First-principles data

Task: estimate the CCSD(T)//ωB97X-D3(BJ) result for the gas-phase dissociative ionization e⁻ + NsBu2 → CH3CHNCH(CH3)CH2CH3 + C2H5⁺ + 2 e⁻ (parent molecule: di-sec-butylaminyl radical) (remark: not checked against measurements).
Answer: 0 K thermochemical threshold energy 8.84 eV

Q: What does PBEsol on r2SCAN geometries give for nickel impurity atoms dissolved in titanium diboride (space group P6/mmm) (chemical potentials bounded by the elemental phases or spontaneous vacancy formation, competing compounds not considered) (remark: not checked against measurements; may not be converged with the cell's size; this route is in doubt)?
A: The activation energy for interstitial diffusion at equilibrium under Ti-rich conditions, referenced to the most stable site is 5.94 eV and the activation energy for interstitial diffusion at equilibrium under B-rich conditions, referenced to the most stable site is 6.01 eV.

Task: estimate the r2SCAN result for interstitial H in a non-crystalline In-Ga-Zn mixed oxide (In:Ga:Zn = 2:1:2 by moles of metal) (average over sites) (remark: a learned potential made the glass; not checked against measurements; in r2SCAN it would probably ionise first at some sites).
Answer: minimum single-hop migration barrier of H among metal sites, q = -1 0.86 eV

Q: What does ωB97M-V/SMD//B3LYP-D4 with no outer waters and a literature proton hydration energy give for the reaction [WO(OH)₄(H₂O)]⁻(aq) ⇌ [WO(OH)₅]²⁻(aq) + H⁺(aq) (remark: this method missed its lab check; the method's mean absolute error on like measurements is 4.1 log units)?
A: The pKa (25 °C) is 15.6 and the standard-state reaction Gibbs free energy (25 °C) is 89.1 kJ/mol.

Task: estimate the r2SCAN+rVV10 result for the etch step (*Si)2(*SiH)SiH + H2O2(g) → (*Si)2(*SiH)Si(OH) + H2O(g) (H2O2 replacing H) on dimer-reconstructed Si(100)-(2×1) surface with each dimer atom capped by one H (simulation cell with a 1.18 nm² cross-section parallel to the surface).
Answer: new Si–O bond length in the product 1.66 Å

Task: estimate the RPBE on r2SCAN+rVV10 geometries result for a short-circuited Mo(110)/wurtzite Al₀.₆₇Sc₀.₃₃N(0001)/Mo(110) capacitor (abrupt-interface single-domain slab with 8 cation planes, minority cations forming ordered zigzag chains, film lattice imposed in plane on bcc Mo) (remark: the same calculation in r2SCAN+rVV10 missed its lab check; includes any change in the interface's bonding).
Answer: ΔφBn on switching P from pointing toward the electrode to pointing away from it -0.35 eV

Task: estimate the r2SCAN+rVV10 result for a free-standing (100) film of 6 cation layers cut from monoclinic (P21/c) Hf0.5Zr0.5O2 (Hf and Zr in alternate planes, at +3% biaxial strain, bare) (remark: not checked against measurements).
Answer: average Bader charge per cation in cation layer 1 from each surface, both sides averaged 2.57 e, average Bader charge per cation in cation layer 2 from each surface, both sides averaged 2.65 e and average Bader charge per cation in cation layer 3 from each surface, both sides averaged 2.66 e

Task: estimate the r2SCAN+rVV10 result for the reaction O-Hf(NEtMe)3* + tBuOH → O-Hf(NEtMe)2(OtBu)* + HNEtMe (co-reactant's ligand exchange; following O-H* + Hf(NEtMe)4 → O-Hf(NEtMe)3* + HNEtMe; the grafted Hf is bonded to one O and one OH of the surface) on α-cristobalite SiO₂(101) terminated by 4.9 non-geminal single silanol groups per nm² (cell cross-section 1.63 nm² parallel to the surface).
Answer: ZPE correction to the activation barrier, relative to the adsorbed state -0.07 eV, difference in zero-point energy between the transition state and the separated reactants -0.05 eV, zero-point correction to E_ads before reaction 0.03 eV and zero-point vibrational contribution to the energy of reaction, from isolated reactants to isolated products 0.00 eV

Task: estimate the BEEF-vdW on rev-vdW-DF2 geometries result for an ordered monolayer of the sulfonic acid C8H18O3S (R-SO3H → RSO3* + ½ H2, R = octyl) on adsorbate-free Mo(110) surface (grafting density 4.77 molecules/nm², 1 per simulation cell) (remark: this kind of calculation missed its lab check; such changes were mostly too negative).
Answer: work function shift ΔΦ on coating -2.91 eV

Task: estimate the r2SCAN+rVV10 result for single Ti atom on freestanding 1H-MoS₂ monolayer with two adjacent S vacancies in the top S layer (remark: not checked against measurements).
Answer: barrier to cross the sheet from its most stable binding site 3.32 eV

Task: estimate the LAK on r2SCAN geometries result for an O atom (bonded to 4 In at 2.06 to 2.47 Å) in a-InGaZnO (In:Ga:Zn = 4:1:1) (pristine, quenched model 1) (remark: such values missed their lab check; a learned potential made the glass).
Answer: ¹⁷O quadrupole coupling C_Q (eQV_zz/h) 3.28 MHz

Task: estimate the optB88-vdW//rev-vdW-DF2 result for the dissociation of adsorbed Al(N(CH₃)₂)(acac) into adsorbed Al(N(CH₃)₂) and adsorbed acac on the Al/Ni-terminated NiAl(110) surface (acac: acetylacetonate) (remark: the same calculation in rev-vdW-DF2 missed its lab check).
Answer: reaction barrier measured from the adsorbed reactant 1.86 eV

Q: What does rev-vdW-DF2 give for cyclo[CCCH₂CHCHCCH₂CH]* on Rh(111) (remark: this method missed its lab check)?
A: The formation energy referenced to gas-phase CH₄ and H₂ is 7.53 eV.

Task: estimate the DD-PBE0 result for N on O's site in amorphous In-Ga oxide (In:Ga = 1:1) (at an O site originally bonded to Ga at 1.83 Å, In at 2.09 Å, In at 2.10 Å, Fermi level at the conduction band minimum, against ½N2 and ½O2) (remark: a learned potential made the glass; not checked against measurements, and a related check on crystals missed; one site in one model).
Answer: formation energy in charge state -1 3.87 eV

Q: What does PBEsol (partly with r2SCAN force constants) + T-matrix and Boltzmann transport give for interstitial Cl in wurtzite AlN (space group P63mc) (charge +1, no free-carrier scattering, averaged over directions) (remark: the same calculation in r2SCAN missed its lab check on dopants that give free carriers; the defect's scattering is probably a little low)?
A: The κph (T = 300 K, n_def = 1 × 10¹⁷ cm⁻³) is 312 W/mK, the κph (T = 300 K, n_def = 1 × 10¹⁸ cm⁻³) is 304 W/mK, the κ_lat(300 K) at a defect concentration of 1×10¹⁹ cm⁻³ is 251 W/mK, the lattice thermal conductivity κL (300 K, 1e20 defects/cm³) is 126 W/mK and the kL (300 K, defect conc. 1e21 cm⁻³) is 42.6 W/mK.

Q: What does r2SCAN+rVV10 give for the reaction Ge-O + HF → Ge-F + H-O of one molecule with one Ge-O bond in GeO₂ in non-crystalline form (single reaction site picked for a low TS: breaking bond 1.76 Å, first shell of attacked Ge 4 O, first shell of leaving O 2 Ge, angle at leaving atom 110°) (remark: not checked against measurements; a learned potential made the glass; other bonds change too)?
A: The reactant complex energy with respect to the isolated molecule and the empty glass is -0.71 eV.

Task: estimate the PBEsol on r2SCAN geometries result for Ru-site Ir in amorphous Ru₅₀Zr₅₀ (average over sites) (remark: the same calculation in r2SCAN missed its lab check; a learned potential made the glass; sites were chosen for an easy hop of the host's atom).
Answer: ΔQ relative to Ru self-diffusion (ΔEm − Eb, vacancy mechanism, Eb > 0 for attraction) 0.08 eV

Task: estimate the ωB97M-V/SMD//B3LYP-D4 with no outer waters result for the triply charged cation [Al(H₂O)₆]³⁺ in water (singlet state, octahedral geometry).
Answer: lowest Al–OH2 Wiberg bond index 0.37 and largest Wiberg index between aluminum and any aqua ligand 0.38

Task: estimate the RPBE result for a Ta_Ti center in C54 titanium disilicide (space group Fddd) (remark: not checked against measurements).
Answer: lowest principal elastic dipole moment (positive sign: defect expands the lattice) 0.6 eV, intermediate principal elastic dipole component (sign convention: positive = expansive) 0.8 eV and highest principal component of the elastic dipole tensor, P_max (positive for expansion of the host) 1.3 eV

Task: estimate the r2SCAN+rVV10 result for the reaction SiH4(g) + Cl* → H* + SiH3Cl(g) (exchange with a surface group; the two bonds swap partners) at a surface Si atom on Cl-covered Si0.75Ge0.25(001)-2×1, strained to the lattice of Si (−1.0%) (2.36 nm² cell) (remark: one random arrangement of the alloy).
Answer: R(H-Si) in the transition-state geometry, new bond 1.62 Å, R(Si-Cl) in the transition-state geometry, new bond 2.45 Å, d(H–Si) at the TS (bond cleaved) 1.73 Å, d(Si–Cl) at the TS (bond cleaved) 2.39 Å and lower limit of the transition-state imaginary frequency 315 1/cm

Task: estimate the r2SCAN result for an O atom (bonded to 1 In and 2 Ga; 3.09 Å from the defect) at interstitial H (charge -1; as a hydroxyl; nearest metals Ga at 2.5 Å, Ga at 2.5 Å, Ga at 2.7 Å, Ga at 3.0 Å and Ga at 3.1 Å) in amorphous In-Ga-O with In:Ga = 1:5 (remark: such values missed their lab check; a learned potential made the glass; metals trap two of the electrons, and in HSE06 such forms are almost never as stable as charge +1; includes a lasting rearrangement of the glass).
Answer: ¹⁷O quadrupole coupling C_Q (eQV_zz/h) 4.87 MHz and η (EFG) 0.37

Task: estimate the rev-vdW-DF2//r2SCAN+rVV10 result for the reaction Ru(tmm)(CO)3 → Ru(tmm)(CO)2* + CO (Ru(tmm)(CO)3 = tricarbonyl(trimethylenemethane)ruthenium) at a full inhibitor layer of pyridine (bound by pyridine + H* → C5H6N*; 1.4 per nm²), less one molecule per cell, on amorphous TiO₂ with 4.1 OH per 100 Å² of surface (cell footprint 1.46 nm²) (remark: not checked against measurements; an unconfirmed saddle; one patch of a glass that a learned potential made).
Answer: transition-state energy referenced to the reactants at infinite separation 1.19 eV, activation barrier from the adsorbed state 1.75 eV and ΔETS, inhibited minus uninhibited surface, each at its best site 0.13 eV

Task: estimate the RPBE//rev-vdW-DF2 result for scission of surface-bound CH₃OH into surface-bound CH₃ and OH on the N/Ti termination of TiN(100).
Answer: reaction barrier measured from the adsorbed reactant 1.15 eV and ETS − E(gas-phase reactant) 1.01 eV

Q: What does HSE06 on r2SCAN geometries give for an O atom (bonded to 1 In and 3 Zn at 2.01 to 2.16 Å) in amorphous In-Zn oxide (In:Zn = 1:3) (defect-free, quenched sample 1) (remark: such values missed their lab check; a learned potential made the glass)?
A: The ¹⁷O quadrupole coupling C_Q (eQV_zz/h) is 2.05 MHz.